Computed values

formula & space group & system & theory & remark & result \\
\hline
cubic perovskite TiSrO$_3$ & - & Ru dopant on a Sr site & r2SCAN with HSE06 band edges & a further charge may be stable & highest stable charge q 4 e \\
zinc-blende BAs & - & Ta dopant on a B site & DD-RSH-CAM & a charge may not be stable & highest stable charge q 2 e; minimum stable charge q$_{min}$ -2 e \\
cristobalite-like GeSe$_2$ & I$\bar{4}$2d & Cr dopant on a Ge site & r2SCAN+rVV10 with HSE06 band edges & this method missed its lab check & highest stable charge q 1 e; minimum stable charge q$_{min}$ -2 e \\
zinc-blende GeSi & - & Bi dopant on a Ge site & r2SCAN with HSE06 band edges & this method missed its lab check & highest stable charge q 1 e; minimum stable charge q$_{min}$ 0.00 e \\
zinc-blende CdS & F$\bar{4}$3m & W dopant on a Cd site & DD-RSH-CAM & a charge may not be stable; a further charge may be stable & highest stable charge q 4 e \\
YAG (Al$_5$Y$_3$O$_{12}$) & - & Zr dopant on an Y site & r2SCAN with HSE06 band edges & this method missed its lab check & highest stable charge q 1 e \\
diamond-cubic Ge & Fd-3m & Er on Ge's site & HSE06 & a charge may not be stable; this method missed its lab check & highest stable charge q 1 e \\
HfZrO4 & Cmmm & Ge on Hf's site & DD-RSH-CAM & the carriers may be the host's own; a charge may not be stable & highest stable charge q 2 e \\
zinc-blende GaAs & - & Li interstitial defect & DD-RSH-CAM & a lower state may be missing; this method missed its lab check & highest stable charge q 1 e; minimum stable charge q$_{min}$ 0.00 e \\
adsorbed Cl atom on an isolated single layer of 2D arsenic in the buckled honeycomb phase & - & - & dielectric-dependent range-separated hybrid r2SCAN & - & highest accessible stable charge state q 1 e; most negative thermodynamically stable charge -1 e \\
zinc-blende AlAs & - & C interstitial defect & DD-RSH-CAM & a lower state may be missing; a charge may not be stable; this method missed its lab check & highest stable charge q 2 e \\
rutile TiO2 & P42/mnm & interstitial Na & DD-RSH-CAM & a lower state may be missing; a further charge may be stable; this method missed its lab check & highest stable charge q 1 e; minimum stable charge q$_{min}$ 0.00 e \\
CuAu-ordered AlGaAs$_2$ & P$\bar{4}$m2 & Sn dopant on an As site, alloy with ordered site occupancies & HSE06 & a lower state may be missing; a further charge may be stable; not checked against measurements & highest stable charge q 0.00 e; minimum stable charge q$_{min}$ -1 e \\
macedonite (TiPbO$_3$) & - & Co interstitial defect & HSE06 & a lower state may be missing; a further charge may be stable; this method missed its lab check & highest stable charge q 3 e; minimum stable charge q$_{min}$ 0.00 e \\
α-Si$_3$N$_4$ & - & Pd interstitial defect & HSE06 & a lower state may be missing; a charge may not be stable; a further charge may be stable; this method missed its lab check & highest stable charge q 2 e \\
rhombohedral GeTe & - & Si interstitial defect & HSE06 & a lower state may be missing; a charge may not be stable; a further charge may be stable; this method missed its lab check & highest stable charge q 2 e; minimum stable charge q$_{min}$ -2 e \\
alpha-Ga$_2$O$_3$ & - & P dopant on an O site & HSE06 & not checked against measurements & highest stable charge q 7 e; minimum stable charge q$_{min}$ -1 e \\
Al$_7$InN$_8$ & Cm & Fe interstitial defect, alloy with ordered site occupancies & HSE06 & a lower state may be missing; this method missed its lab check & highest stable charge q 3 e; minimum stable charge q$_{min}$ 0.00 e \\
As2Se3 & C2/m & Na on As's site, on the 4i site with 3 Se neighbours at a mean 2.47 Å & HSE06 & a further charge may be stable; this method missed its lab check & highest stable charge q 0.00 e; minimum stable charge q$_{min}$ -2 e \\
fluorite CeO$_2$ & - & F dopant on an O site & DD-RSH-CAM & a further charge may be stable; this method missed its lab check & highest stable charge q 1 e; minimum stable charge q$_{min}$ 0.00 e \\
ZrO$_2$ & P4$_2$/nmc & Sr dopant on a Zr site & r2SCAN with HSE06 band edges & a further charge may be stable & highest stable charge q 0.00 e; minimum stable charge q$_{min}$ -2 e \\
rock-salt MgO & - & Be dopant on a Mg site & DD-RSH-CAM & the carriers may be the host's own; a charge may not be stable & highest stable charge q 2 e \\
ScAl7N8 & Cm & La on Sc's site, an ordered alloy & HSE06 & a charge may not be stable; the carriers may be the host's own & highest stable charge q 2 e \\
monoclinic HfO2 & P21/c & Ag on Hf's site & r2SCAN with HSE06 band edges & - & highest stable charge q 1 e; minimum stable charge q$_{min}$ -3 e \\
BN & F-43m & interstitial Cu & DD-RSH-CAM & a lower state may be missing; this method missed its lab check & highest stable charge q 2 e; minimum stable charge q$_{min}$ -1 e \\
zinc-blende InSb & F$\bar{4}$3m & C dopant on a Sb site & DD-RSH-CAM & this method missed its lab check & highest stable charge q 0.00 e; minimum stable charge q$_{min}$ -1 e \\
alpha-AlF$_3$ & R$\bar{3}$c & Cl dopant on a F site & r2SCAN with HSE06 band edges & the carriers may be the host's own; a charge may not be stable & highest stable charge q 2 e \\
rhombohedral Sb$_2$Te$_3$ & - & Mg interstitial defect & r2SCAN+rVV10 with HSE06 band edges & a further charge may be stable; a lower state may be missing; this method missed its lab check & highest stable charge q 2 e; minimum stable charge q$_{min}$ 0.00 e \\
zinc-blende InP & F$\bar{4}$3m & Na interstitial defect & r2SCAN+rVV10 with HSE06 band edges & a lower state may be missing & highest stable charge q 1 e; minimum stable charge q$_{min}$ 0.00 e \\
hexagonal La$_2$O$_3$ & P$\bar{3}$m1 & Cr dopant on a La site & DD-RSH-CAM & this method missed its lab check & highest stable charge q 3 e; minimum stable charge q$_{min}$ -3 e \\
rutile GeO$_2$ & - & Cr interstitial defect & r2SCAN with HSE06 band edges & a lower state may be missing; a further charge may be stable & highest stable charge q 3 e; minimum stable charge q$_{min}$ 1 e \\
sphalerite-type CdTe & - & vanadium dopant on a Cd site & DD-RSH-CAM & this method missed its lab check & highest stable charge q 1 e; minimum stable charge q$_{min}$ 0.00 e \\